Simulation summary

With HSE06, we obtain for the point defect Cu_Ag in Sr2Ir3AgSn4 in P-4m2, #115 (substituted fraction x = 1/4) a substitutional energy of -0.17 eV.
With r²SCAN+D3(BJ)-ATM, we obtain for a neutral Rb vacancy in Rb2AsOF5 in I4mm (36-atom cell) a total spin moment ms of the cell of 1 μ_B and a highest spin magnetic moment among all atomic sites of 0.269 μ_B.
Calculations on the MgZrN2 (110) surface in I4_1/amd, #141 (film thickness 4.7 Å) with r2SCAN yield an E_surf of 3.08 J m-2.
Calculations on the (110) surface of Ta3Nb2W5 in P2/m (7.1 Å film) with PBEsol yield a computed Eg of 0.00 eV.
Calculations on RbVSe2 in Fddd, #70 with PBEsol yield a DOS within ~0.4 eV of EF of 0.584 states/eV per atom, a spin polarization P close to the Fermi level of -10.48 % and a highest spin magnetic moment among all atomic sites of 0.420 μ_B.
Calculations on the NaHg (001) surface in Cmcm, #63 (film thickness 7.7 Å) with LDA yield a DOS within ~0.2 eV of EF of 0.351 states/eV per atom.
Calculations on the point defect In_Al (site 2 of 3) in MoAl5 in P6_322, #182 (substituted fraction x = 1/30) with r2SCAN yield a lattice parameter along the a axis of 4.899 Å, a c of 8.856 Å, a mean dopant-site bond length (CN = 12) of 2.836 Å and a ΔV_atom/V_atom of 1.351 %.
With HSE06, we obtain for LuScO2 in R-3m a computed Eg of 0.00 eV.
Calculations on the neutral point defect v_B in ZnB2CrO6 in R-3, #148 (40-atom supercell) with PBEsol yield a DOS within ~0.4 eV of EF of 0.153 states/eV per atom, a spin polarization P close to the Fermi level of 99.89 %, a total spin moment ms of the cell of 5 μ_B and a highest spin magnetic moment among all atomic sites of 1.818 μ_B.
Calculations on a neutral Sc vacancy (site 2 of 3) in Sc5IrPt4 in P4/mmm (40-atom cell, from the pure elements) with r2SCAN (remark: doubtful) yield a formation energy E_f of 2.83 eV.
With HSE06, we obtain for Ba substituting for Y in orthorhombic LaYO3 in Pnma (12.5% Ba) a computed largest Eg near the Fermi energy of 3.765 eV, a computed energy gap between occupied and unoccupied states of 1.871 eV, a total spin moment ms of the cell of 1 μ_B and a highest spin magnetic moment among all atomic sites of 0.689 μ_B.
With r2SCAN, we obtain for the (10-10) surface of Ti2Co3Si in P63/mmc (8.3 Å film) a vacuum work function of 4.18 eV.
Calculations on the BaPtZnIn (11-20) surface in R3m, #160 (film thickness 9.0 Å) with HISS+SOC yield a vacuum work function of 3.19 eV.
Calculations on MgSc6Sn in P-6m2, #187 with PET-OMat-S (machine-learned potential) yield a C44 of 37.43 GPa, a highest Γ-point phonon frequency of the simulation cell of 236.5 cm-1, a polycrystalline Poisson's ratio ν (Hill average) of 0.247, a polycrystalline P-wave velocity of 5.250 km/s, a shear sound speed (polycrystalline) of 3.042 km/s and a θD from the mean sound velocity of 351.2 K.
Calculations on ordered Hf0.5Zr0.5Cu3 in R-3, #148 with MACE-MPA-0 (machine-learned potential) yield a volume per atom of 14.6 Å³/atom.
With HSE06, we obtain for the Ba2ZnBi2 (100) surface in Cmc2_1, #36 (film thickness 9.7 Å) a computed min. direct gap of 0.826 eV.
Calculations on the neutral point defect Ga_Fe in VFe4Ga3 in I4/mmm, #139 (pure-element reservoirs, 32-atom supercell) with r2SCAN (remark: doubtful: it relaxed to a cell whose proportions differ from the given one's by over 8%) yield a formation energy E_f of 0.57 eV.
With PBEsol, we obtain for Ag substituting for Mg in Ba2MgAu3Zn4 in P-4m2 (1 in 4) a substitutional energy of 0.08 eV.
With MS0, we obtain for the alpha-TiPt (110) surface (film thickness 8.2 Å) a vacuum work function of 4.33 eV.
Calculations on NbRhAs in Pnma, #62 with BEEF-vdW yield an E_f of -0.57 eV/atom.
Calculations on the Ba3In2Ge2 (010) surface in Immm, #71 (film thickness 10.1 Å) with PBEsol yield a DOS within ~0.2 eV of EF of 0.660 states/eV per atom.
Calculations on the neutral point defect v_Zn (site 1 of 5) in ordered Cd0.375Zn0.625Se in Pmm2, #25 (32-atom supercell) with PBEsol yield a computed largest Eg near the Fermi energy of 0.700 eV and a computed energy gap between occupied and unoccupied states of 0.000 eV.
Calculations on Ta10W in C2/m, #12 with PBEsol yield a DOS within ~0.4 eV of EF of 1.215 states/eV per atom, a modulus of rigidity (Hill average) of 71.64 GPa, a Young's modulus E in the Hill approximation of 193.5 GPa, a polycrystalline Poisson's ratio ν (Hill average) of 0.351, a polycrystalline P-wave velocity of 4.250 km/s and a shear sound speed (polycrystalline) of 2.038 km/s.
Calculations on RbTl2ClBr2 in Cm, #8 with r2SCAN yield a CBM effective mass of 0.55 m0.